Ni3Ca2O8 (C2/m, #12), temperature: 300, mass of: Ca, mass: 65.4 by Boltzmann equation in r²SCAN+U, with Ca's mass set to 65.4 => average lattice thermal conductivity at 300 K (BTE, r2SCAN+U) with the atomic mass of one element changed 17.20 W/(m K), lattice thermal conductivity along the most conductive direction at 300 K from the Boltzmann transport equation (r2SCAN+U, atomic mass of one element changed) 20.20 W/(m K), smallest principal value of the lattice thermal conductivity tensor at 300 K from the Boltzmann transport equation with r²SCAN+U and a modified mass for one element 13.82 W/(m K), max/min anisotropy of κ_lat at 300 K from the r2SCAN+U phonon BTE with mass substitution on one element 1.46, average κL without isotope scattering at 300 K (r2SCAN+U BTE, one element's mass changed) 17.58 W/(m K), mean relative phonon linewidth at 300 K (BTE, r2SCAN+U, one element's mass changed) 0.67 %
rhombohedral FeBiO3, temperature: 300, mass of: Bi, mass: 87.6 by Boltzmann equation in r²SCAN+U, with Bi's mass set to 87.6 (remark: without scattering by spins) => average lattice thermal conductivity at 300 K (BTE, r2SCAN+U) with the atomic mass of one element changed 4.09 W/(m K), lattice thermal conductivity along the most conductive direction at 300 K from the Boltzmann transport equation (r2SCAN+U, atomic mass of one element changed) 4.11 W/(m K), smallest principal value of the lattice thermal conductivity tensor at 300 K from the Boltzmann transport equation with r²SCAN+U and a modified mass for one element 4.08 W/(m K), max/min anisotropy of κ_lat at 300 K from the r2SCAN+U phonon BTE with mass substitution on one element 1.01, average κL without isotope scattering at 300 K (r2SCAN+U BTE, one element's mass changed) 4.09 W/(m K), r²SCAN+U phonon BTE thermal conductivity in the a direction at 300 K with a modified mass for one atomic species 4.08 W/(m K)
VCa2Cl6 (C2/m, #12), temperature: 300, mass of: V, mass: 24.3 by Boltzmann equation in r²SCAN+U+rVV10, with V's mass set to 24.3 (remark: without scattering by spins) => average lattice thermal conductivity at 300 K (BTE, r2SCAN+U) with the atomic mass of one element changed 3.45 W/(m K), lattice thermal conductivity along the most conductive direction at 300 K from the Boltzmann transport equation (r2SCAN+U, atomic mass of one element changed) 5.30 W/(m K), smallest principal value of the lattice thermal conductivity tensor at 300 K from the Boltzmann transport equation with r²SCAN+U and a modified mass for one element 0.75 W/(m K), average κL without isotope scattering at 300 K (r2SCAN+U BTE, one element's mass changed) 3.50 W/(m K), r²SCAN+U phonon BTE thermal conductivity in the a direction at 300 K with a modified mass for one atomic species 2.40 W/(m K), κ_lat,b(300 K) from r²SCAN+U BTE calculations with the mass of one atomic species changed 5.30 W/(m K)
Cu5O10P2 (P-1, #2), temperature: 300, mass of: P, mass: 74.9 by Boltzmann equation in r²SCAN+U, with P's mass set to 74.9 (remark: without scattering by spins) => average lattice thermal conductivity at 300 K (BTE, r2SCAN+U) with the atomic mass of one element changed 1.72 W/(m K), lattice thermal conductivity along the most conductive direction at 300 K from the Boltzmann transport equation (r2SCAN+U, atomic mass of one element changed) 2.31 W/(m K), smallest principal value of the lattice thermal conductivity tensor at 300 K from the Boltzmann transport equation with r²SCAN+U and a modified mass for one element 1.05 W/(m K), max/min anisotropy of κ_lat at 300 K from the r2SCAN+U phonon BTE with mass substitution on one element 2.19, average κL without isotope scattering at 300 K (r2SCAN+U BTE, one element's mass changed) 1.73 W/(m K), r²SCAN+U phonon BTE thermal conductivity in the a direction at 300 K with a modified mass for one atomic species 1.92 W/(m K)